{"compound": "ZnSO4", "space_group": "F-43m", "method": "r2SCAN meta-GGA", "formation energy [eV per atom]": -1.45, "lab value": "ZnSO4 (phase not stated): formation enthalpy = -982.8 kJ/mol, or -1.698 eV/atom (298 K, anhydrous)"}
{"compound": "Zr₃HfO₈", "space_group": "I-42m, no. 121", "system": "(105) face", "method": "r2SCAN meta-GGA", "specific surface energy [J/m^2]": 1.47}
{"compound": "γ-CuI", "space_group": "F-43m", "method": "an optimally tuned hybrid (PBE-based, with a spin-orbit correction)", "calculated difference between the minimum direct gap and the fundamental gap with the optimally tuned hybrid functional [eV]": 0.00}
{"compound": "NaNi2Ge2", "space_group": "I-42m", "system": "(103) surface, no spin", "method": "r2SCAN meta-GGA", "specific surface energy [J/m^2]": 0.90}
{"compound": "SmCsP₂S₆", "space_group": "P2₁, no. 4", "method": "r2SCAN meta-GGA", "remark": "4f moments left out", "net magnetic moment μ [μB/atom]": 0.00}
{"compound": "Al₇MgAg₈O₁₆", "space_group": "C2/m, no. 12", "method": "r2SCAN meta-GGA", "remark": "the magnetic order is undecided", "max. atomic moment [Bohr magnetons]": 0.07, "magnetization [T]": 0.03, "modulus of the electron spin polarization P(EF) [%]": 45, "FM stabilisation energy against the most favourable competing order [meV per magnetic atom]": 1}
{"compound": "CoMnNb", "space_group": "Imma, no. 74", "system": "(211) face", "method": "r2SCAN meta-GGA", "electron work function [eV]": 4.05}
{"compound": "NiMgLiK₃As₂S₂", "space_group": "P222₁, no. 17", "method": "HSE06 hybrid DFT", "calculated minimum vertical gap between the valence and conduction bands [eV]": 1.45, "calculated electronic band gap Eg with SOC included [eV]": 1.45}
{"compound": "Sc₂Cu₄Dy₂K₂S₉", "space_group": "C2/m, no. 12", "system": "(100) face", "method": "r2SCAN meta-GGA", "specific surface energy [J/m^2]": 0.61}
{"compound": "Li2Al2SiAs4", "space_group": "Pnma", "method": "r2SCAN meta-GGA", "shear modulus G [GPa]": 33, "Young's modulus [GPa]": 84}
{"compound": "Sc₂AuAgO₄", "space_group": "Pbcm, no. 57", "method": "r²SCAN+rVV10", "V/N [Å³/atom]": 13.6}
{"compound": "SrRuSi", "space_group": "P4/nmm", "method": "HSE06 hybrid DFT", "calculated band-gap energy [eV]": 0.00}
{"compound": "VCuO₃", "space_group": "Imma, no. 74", "system": "(010) face, on: cation", "method": "r²SCAN+U", "ΔE_ads(H₂O) at a metal/metalloid cation site [eV]": -1.14, "ΔE_ads(NH₃) at a metal/metalloid cation site [eV]": -1.52, "E_ads(H₂O) − E_ads(NH₃) on a metal or metalloid ion [eV]": 0.38}
{"compound": "CdZnGa4Se4S4", "space_group": "P-42m", "method": "r2SCAN meta-GGA", "V/N [Å³/atom]": 23.3}
{"compound": "AlInAg₂O₄", "space_group": "P-3m1, no. 164", "method": "HSE06 hybrid DFT", "calculated band-gap energy [eV]": 2.08}
{"compound": "RbBa4Nb13O22", "space_group": "I4mm", "method": "r2SCAN meta-GGA", "density ρ [g/cc]": 6.63, "decomposition energy (negative if stable) [meV atom⁻¹]": 27, "atomization energy per atom [eV per atom]": 6.56, "density of states at the Fermi energy [per eV per atom]": 0.22}